Calculated properties

ferroelectric LiNbO3 [R3c], Cd substituting for Nb, 1 in 8 by r2SCAN → theoretical HOMO-LUMO gap 0.620 eV
trigonal TiSn<sub>4</sub>S<sub>2</sub>Se<sub>8</sub> [P3m1, No. 156] by rVV10 → theoretical HOMO-LUMO gap 0.050 eV
antiperovskite Sr<sub>3</sub>SnO [Pm-3m, No. 221], Te-for-Sn substitution (Te<sub>Sn</sub>), 1 out of 8 by LDA → theoretical HOMO-LUMO gap 0.000 eV
monoclinic InGa<sub>3</sub>Sb<sub>4</sub> [Pm, No. 6], neutral Sb on the In site (Sb<sub>In</sub>), 32-atom simulation cell by HSE06 → theoretical HOMO-LUMO gap 0.000 eV
tetragonal FeGa<sub>3</sub> (iron trigallide) [P4<sub>2</sub>/mnm, No. 136], Cu-for-Fe substitution (Cu<sub>Fe</sub>), 1 out of 8 by r²SCAN+rVV10 (remark: doubtful) → theoretical HOMO-LUMO gap 0.000 eV
tetragonal YSc<sub>6</sub>InN<sub>8</sub> [P4/mmm, No. 123], neutral In on the Sc site (In<sub>Sc</sub>) (site 2 of 3), 32-atom simulation cell by AK13 → theoretical HOMO-LUMO gap 0.982 eV
cubic cesium cadmium trichloride, neutral missing Cs atom (v<sub>Cs</sub>), 40-atom simulation cell by PBE0 → theoretical HOMO-LUMO gap 0.000 eV, largest atomic spin magnetic moment 0.038 Bohr magnetons
orthorhombic CdHg<sub>4</sub>SSe<sub>4</sub> [F222, No. 22] by PBEsol → theoretical HOMO-LUMO gap 0.000 eV
tetragonal Ta<sub>2</sub>VO<sub>6</sub> [P4<sub>2</sub>/mnm, No. 136], P-for-O substitution (P<sub>O</sub>) (site 2 of 2), 1 out of 24 by HISS (remark: not the ground state) → theoretical HOMO-LUMO gap 1.490 eV, cell spin magnetic moment 11 Bohr magnetons, largest atomic spin magnetic moment 2.359 Bohr magnetons
cubic Nb<sub>3</sub>Al<sub>2</sub>C [P4<sub>1</sub>32, No. 213], O-for-C substitution (O<sub>C</sub>), 1 out of 4 by HSE06 → theoretical HOMO-LUMO gap 0.000 eV
GaAlB2As4 [Amm2], Pb substituting for Ga, 1 in 4 by r2SCAN → theoretical HOMO-LUMO gap 0.000 eV, theoretical largest energy gap near the Fermi level 0.211 eV
orthorhombic WO<sub>3</sub> (tungstia) [P2<sub>1</sub>2<sub>1</sub>2<sub>1</sub>, No. 19], Nb-for-W substitution (Nb<sub>W</sub>), 1 out of 8 by PBEsol → theoretical HOMO-LUMO gap 0.000 eV
stannite Cu<sub>2</sub>HgSnSe<sub>4</sub> [I-42m, No. 121], Cr-for-Cu substitution (Cr<sub>Cu</sub>), 1 out of 8 by HSE06 (remark: doubtful: the moment doesn't fit the electron count, so bands are partly filled on this k-mesh) → theoretical HOMO-LUMO gap 0.000 eV, cell spin magnetic moment 4.75 Bohr magnetons, largest atomic spin magnetic moment 3.988 Bohr magnetons
rhombohedral MgV<sub>2</sub>ZrO<sub>6</sub> [R3, No. 146], Sn-for-vanadium substitution (Sn<sub>V</sub>) (site 1 of 2), 1 out of 8 by HSE06 → theoretical HOMO-LUMO gap 1.582 eV, cell spin magnetic moment 15 Bohr magnetons, largest atomic spin magnetic moment 2.259 Bohr magnetons
CuCrGeS4 [C2/m], neutral Ge vacancy, 28-atom cell by HSE06 → theoretical HOMO-LUMO gap 0.000 eV
monoclinic SnSi<sub>6</sub> [C2/m, No. 12], neutral missing Si atom (v<sub>Si</sub>) (site 2 of 6), 42-atom simulation cell by SCAN+rVV10 → theoretical HOMO-LUMO gap 0.000 eV
trigonal Cd<sub>5</sub>ZnSe<sub>5</sub>Te [P3, No. 143], neutral Te on the Cd site (Te<sub>Cd</sub>) (site 3 of 3), 36-atom simulation cell by LDA → theoretical HOMO-LUMO gap 0.113 eV
tetragonal AgIn<sub>3</sub>As<sub>2</sub>Se<sub>2</sub> [P-4m2, No. 115], neutral missing Ag atom (v<sub>Ag</sub>), 32-atom simulation cell by PBEsol → theoretical HOMO-LUMO gap 0.000 eV
orthorhombic SnGe<sub>3</sub>Si<sub>6</sub> [Imm2, No. 44], P-for-Si substitution (P<sub>Si</sub>) (site 1 of 6), 1 out of 18 by PBEsol → theoretical HOMO-LUMO gap 0.000 eV
rhombohedral CoB<sub>2</sub>SnO<sub>6</sub> [R-3, No. 148], Bi-for-Sn substitution (Bi<sub>Sn</sub>), 1 out of 4 by optB88-vdW → theoretical HOMO-LUMO gap 0.000 eV
tetragonal In<sub>3</sub>AsSb<sub>2</sub> [P-4m2, No. 115] by r2SCAN → theoretical HOMO-LUMO gap 0.000 eV
InGa5As3Sb3 [Pm], Hg substituting for Ga (site 5 of 5), 1 in 10 by PBEsol → theoretical HOMO-LUMO gap 0.000 eV
rhombohedral Sr<sub>2</sub>CuO<sub>2</sub>At [R-3m, No. 166], Ni-for-Cu substitution (Ni<sub>Cu</sub>), 1 out of 4 by RS-DDH → theoretical HOMO-LUMO gap 3.125 eV, cell spin magnetic moment 1 Bohr magnetons, largest atomic spin magnetic moment 0.937 Bohr magnetons
tetragonal Rb<sub>2</sub>NiBr<sub>4</sub>Cl<sub>2</sub> [I4/mmm, No. 139] by SOGGA → theoretical HOMO-LUMO gap 0.000 eV